DFT results

free pair of neutral lutetium and mercury atoms, lowest state found, referenced to the free atoms; scalar-relativistic LDA (remark: not checked against measurements); V(r = 1.6 Å) 23.14 eV; V(r = 1.8 Å) 10.09 eV; V(r = 2 Å) 4.090 eV; V(r = 2.2 Å) 1.279 eV; V(r = 2.4 Å) -0.010 eV; V(r = 2.6 Å) -0.549 eV
an isolated pair of neutral Lu atoms, lowest electronic state found, relative to the separate atoms; scalar-relativistic r2SCAN (remark: not checked against measurements); V(r = 0.9 Å) 424.7 eV; V(r = 1 Å) 251.7 eV; V(r = 1.1 Å) 153.2 eV; V(r = 1.2 Å) 95.91 eV; V(r = 1.3 Å) 60.71 eV; V(r = 1.4 Å) 38.85 eV